Computed values

Calculations on a substitutional Ni impurity at the Al site in 2H-AlN (charge state -2, 1 unpaired electron, free-carrier scattering neglected, defect concentration 1 × 10²⁰ cm⁻³) with PBEsol (partly with r2SCAN force constants) + T-matrix and Boltzmann transport (remark: the same calculation in r2SCAN missed its lab check on dopants that give free carriers; the defect's scattering is probably a little low; leaves out scattering by the defect's spin or reorientation; sensitive to a small gap between the defect's levels) yield a mean phonon-defect scattering rate τ⁻¹ at 2 THz from the force-constant perturbation VK alone of 0.84 ns⁻¹, a mean phonon-defect scattering rate τ⁻¹ at 3 THz from the force-constant perturbation VK alone of 7.1 ns⁻¹, a mean phonon-defect scattering rate τ⁻¹ at 4 THz from the force-constant perturbation VK alone of 200 ns⁻¹, a mean phonon-defect scattering rate τ⁻¹ at 6 THz from the force-constant perturbation VK alone of 130 ns⁻¹, a mean phonon-defect scattering rate τ⁻¹ at 8 THz from the force-constant perturbation VK alone of 130 ns⁻¹ and a mean phonon-defect scattering rate τ⁻¹ at 12 THz from the force-constant perturbation VK alone of 120 ns⁻¹.
Calculations on Pb on Zn's site in wurtzite ZnO [P63mc] (neutral, 1e20 defects/cm³) with r2SCAN + T-matrix and Boltzmann transport (remark: this method missed its lab check) yield a mean phonon-defect scattering rate τ⁻¹ at 1.5 THz from the force-constant perturbation VK alone of 23 ns⁻¹, a mean phonon-defect scattering rate τ⁻¹ at 2 THz from the force-constant perturbation VK alone of 140 ns⁻¹, a mean phonon-defect scattering rate τ⁻¹ at 3 THz from the force-constant perturbation VK alone of 50 ns⁻¹ and a mean phonon-defect scattering rate τ⁻¹ at 4 THz from the force-constant perturbation VK alone of 41 ns⁻¹.
With r2SCAN + T-matrix and Boltzmann transport, we obtain for Ba on In's site in bixbyite In2O3 [Ia-3] (S6-symmetric In site, charge -1, no free-carrier scattering, 1e20 defects/cm³) (remark: this method missed its lab check on dopants that give free carriers; the defect's scattering is probably a little low) a mean phonon-defect scattering rate τ⁻¹ at 0.5 THz from the force-constant perturbation VK alone of 0.037 ns⁻¹, a mean phonon-defect scattering rate τ⁻¹ at 1 THz from the force-constant perturbation VK alone of 0.85 ns⁻¹, a mean phonon-defect scattering rate τ⁻¹ at 1.5 THz from the force-constant perturbation VK alone of 79 ns⁻¹, a mean phonon-defect scattering rate τ⁻¹ at 2 THz from the force-constant perturbation VK alone of 23 ns⁻¹, a mean phonon-defect scattering rate τ⁻¹ at 3 THz from the force-constant perturbation VK alone of 66 ns⁻¹ and a mean phonon-defect scattering rate τ⁻¹ at 4 THz from the force-constant perturbation VK alone of 61 ns⁻¹.
With HSE06 (partly with r2SCAN force constants) + T-matrix and Boltzmann transport, we obtain for V on Zn's site in ZnInGaO4 [R3m] (ordered model, charge +1, 2 unpaired electrons, no free-carrier scattering, 1e20 defects/cm³) (remark: the same calculation in r2SCAN missed its lab check on dopants that give free carriers; the defect's scattering is probably a little low; leaves out scattering by the defect's spin or reorientation; the real, disordered material conducts heat much less well) a mean phonon-defect scattering rate τ⁻¹ at 0.5 THz from the force-constant perturbation VK alone of 0.0012 ns⁻¹, a mean phonon-defect scattering rate τ⁻¹ at 1 THz from the force-constant perturbation VK alone of 0.030 ns⁻¹, a mean phonon-defect scattering rate τ⁻¹ at 1.5 THz from the force-constant perturbation VK alone of 0.28 ns⁻¹, a mean phonon-defect scattering rate τ⁻¹ at 2 THz from the force-constant perturbation VK alone of 1.1 ns⁻¹, a mean phonon-defect scattering rate τ⁻¹ at 3 THz from the force-constant perturbation VK alone of 20 ns⁻¹ and a mean phonon-defect scattering rate τ⁻¹ at 4 THz from the force-constant perturbation VK alone of 13 ns⁻¹.
Calculations on interstitial N in β-Ga2O3 [C2/m] (neutral, 1 unpaired electron, 1e20 defects/cm³) with HSE06 (partly with r2SCAN force constants) + T-matrix and Boltzmann transport (remark: the same calculation in r2SCAN missed its lab check; leaves out scattering by the defect's spin or reorientation) yield a mean phonon-defect scattering rate τ⁻¹ at 1.5 THz from the force-constant perturbation VK alone of 1.3 ns⁻¹, a mean phonon-defect scattering rate τ⁻¹ at 2 THz from the force-constant perturbation VK alone of 5.3 ns⁻¹, a mean phonon-defect scattering rate τ⁻¹ at 3 THz from the force-constant perturbation VK alone of 39 ns⁻¹, a mean phonon-defect scattering rate τ⁻¹ at 4 THz from the force-constant perturbation VK alone of 66 ns⁻¹ and a mean phonon-defect scattering rate τ⁻¹ at 6 THz from the force-constant perturbation VK alone of 68 ns⁻¹.
Calculations on a substitutional Re impurity at the Si site in 4H-SiC [#186] (4H, Si(h) site, charge state +1, 2 unpaired electrons, free-carrier scattering neglected, defect concentration 1×10²⁰ cm⁻³) with PBEsol (partly with r2SCAN force constants) + T-matrix and Boltzmann transport (remark: the same calculation in r2SCAN missed its lab check on dopants that give free carriers; the defect's scattering is probably a little low; leaves out scattering by the defect's spin or reorientation; from a small supercell, whose images affect the defect strongly) yield a mean phonon-defect scattering rate τ⁻¹ at 2 THz from the force-constant perturbation VK alone of 0.11 ns⁻¹, a mean phonon-defect scattering rate τ⁻¹ at 3 THz from the force-constant perturbation VK alone of 0.59 ns⁻¹, a mean phonon-defect scattering rate τ⁻¹ at 4 THz from the force-constant perturbation VK alone of 1.9 ns⁻¹, a mean phonon-defect scattering rate τ⁻¹ at 6 THz from the force-constant perturbation VK alone of 14 ns⁻¹, a mean phonon-defect scattering rate τ⁻¹ at 8 THz from the force-constant perturbation VK alone of 88 ns⁻¹ and a mean phonon-defect scattering rate τ⁻¹ at 12 THz from the force-constant perturbation VK alone of 51 ns⁻¹.